* α-cristobalite SiO2(101) with 4.9 single silanols per nm², band of the Si-O stretch of OH bonded to Si (mixed with the bend of CH bonded to two C and Hf; motion of the slab's own bonds; the lower in wavenumber of 2 such; 2 modes per cell) at the reacting site after the step O-H* + HfCp(NMe2)3 → O-Hf(C5H5)(NMe2)2* + HNMe2, 1.6 nm² cell: DFT-PBEsol (remark: such values missed their lab check in r2SCAN+rVV10; the product may have lower forms) mean harmonic wavenumber weighted by IR intensity 897 cm-1
* clean (2 × 1) Si(001) surface, band of the rock of NH2 bonded to Si (one mode per cell) at the reacting site after the step NH3(g) → NH2* + H* (at the two atoms of one dimer (bare Si and bare Si)), 2.4 nm² surface cell: rev-vdW-DF2 (remark: the product may have lower forms) band position (harmonic approximation) 801 cm-1
* hydroxylated monoclinic HfO₂(1̄11) slab carrying 2.3 bridging and 2.3 terminal OH groups per square nanometer, band of the bend of OH bonded to two Hf (the higher in wavenumber of 2 such; 2 modes per cell) at the reacting site before the step O-H* + SiMe3(NMe2) → O-SiMe3* + HNMe2, 1.3 nm² surface cell: DFT-PBEsol (remark: such values missed their lab check in r2SCAN+rVV10) mean harmonic wavenumber weighted by IR intensity 1139 cm-1
* beta-trisilicon tetranitride, pair made of a Hf atom occupying a Si lattice site and antisite Si on the N sublattice (Hf_Si–Si_N), charge +4, Cs symmetry, local vibrational mode: the 2nd highest of 4 found about its light atoms, mostly of atoms other than the defect's Si, in a phonon gap: PBEsol at r²SCAN's lattice (remark: its lab check passed, but had no case like this; further local modes may be missing) harmonic wavenumber ν̃ 794 cm-1